Computed values

With HSE06-D3(BJ)//r2SCAN+rVV10, we obtain for the reaction O-H* + ZrI4 → O-ZrI3* + HI (first ligand exchange) on (0001) surface of α-Al2O3, hydroxylated with 15.3 bridging OH per nm² (1.37 nm² supercell) (remark: not checked against measurements) an adsorption energy before reaction (negative if bound) of -3.46 eV, a reaction energy (from the separated reactants to the separated products) of -1.81 eV, a reaction energy (from the separated reactants to the separated products, at the best site found) of -2.47 eV, a reaction energy (from the separated reactants to the adsorbed products, before desorption) of -2.39 eV and a desorption energy of the gaseous product of 0.58 eV.

Calculations on the etch step NF3(g) → F (on 2 Zn) + NF2 (on 1 O) (NF3 breaking its N-F bond) on clean amorphous InGaZnO4 surface (1.16 nm² surface cell) with r2SCAN+rVV10 (remark: not checked against measurements; one patch of a glass that a learned potential made) yield an adsorption energy before reaction (negative if bound) of -0.50 eV and a reaction energy (from the separated reactants to the product) of -1.99 eV.

Calculations on the etch step (*N)SiF3 + H(g) → *N• + SiHF3(g) (H• breaking the last Si-N back bond, from the Si side; once the site has reacted with 2 HF) on β-Si3N4(0001) with 6.0 NH2 and 6.0 NH per nm² (1.50 nm² cell) with HSE06-D3(BJ)//r2SCAN+rVV10 with a CCSD(T) cluster correction (remark: not checked against measurements) yield an adsorption energy before reaction (negative if bound) of 0.00 eV, a reaction energy (from the separated reactants to the separated products) of 0.89 eV, a reaction energy (from the separated reactants to the adsorbed products, before desorption) of 0.59 eV and a desorption energy of the gaseous product of 0.30 eV.

Calculations on the reaction O-H* + AlMe3 → O-AlMe2* + CH4 (first ligand exchange) on 4H-SiC(0001):OH, one OH group per outermost Si (0.98 nm² supercell) with r2SCAN+rVV10 (remark: not checked against measurements; on the hexagonally stacked one of this polytype's two terraces) yield an adsorption energy before reaction (negative if bound) of -0.84 eV, a reaction energy (from the separated reactants to the separated products) of -2.43 eV, a reaction energy (from the separated reactants to the adsorbed products, before desorption) of -2.61 eV and a desorption energy of the gaseous product of 0.18 eV.

Calculations on the reaction O-H* + YCp3 → O-Y(C5H5)2* + CpH (first ligand exchange) on OH-covered bixbyite Y2O3(111), bridging OH site density 3.1 per nm² (1.94 nm² surface cell) with RPBE//r2SCAN+rVV10 (remark: not checked against measurements) yield an adsorption energy before reaction (negative if bound) of 0.49 eV, a reaction energy (from the separated reactants to the separated products) of 0.32 eV, a reaction energy (from the separated reactants to the separated products, at the best site found) of -0.08 eV, a reaction energy (from the separated reactants to the adsorbed products, before desorption) of 0.59 eV and a desorption energy of the gaseous product of -0.28 eV.

With ωB97M-V//r2SCAN+rVV10, we obtain for the etch step (*Ge)3Ge(NH2) + HF(g) → (*Ge)2GeF(NH2) + *GeH (HF breaking the Ge-Ge back bond) on Ge(111), with one H on each top Ge atom (1.25 nm² cell) (remark: not checked against measurements) an adsorption energy before reaction (negative if bound) of -0.60 eV and a reaction energy (from the separated reactants to the product) of 0.39 eV.

With HSE06-D3(BJ)//r2SCAN+rVV10, we obtain for the ligand transfer F* + HBr → Br* + HF, which hands Br to a top La atom (originally bonded to 9 F) on LaF3(0001) (1.33 nm² surface cell) (remark: not checked against measurements) an adsorption energy before reaction (negative if bound) of -0.53 eV, a reaction energy (from the separated reactants to the separated products) of -0.43 eV, a reaction energy (from the separated reactants to the adsorbed products, before desorption) of -0.90 eV and a desorption energy of the gaseous product of 0.47 eV.

Calculations on the etch step (*Si)(*SiH)2SiBr + HBr(g) → (*Si)(*SiH)SiBr2 + *SiH2 (HBr breaking the Si-Si chain bond) on H-terminated Si(110) (one H per surface Si atom) (1.25 nm² surface cell) with r2SCAN+rVV10 (remark: not checked against measurements) yield an adsorption energy before reaction (negative if bound) of -0.21 eV and a reaction energy (from the separated reactants to the product) of 1.13 eV.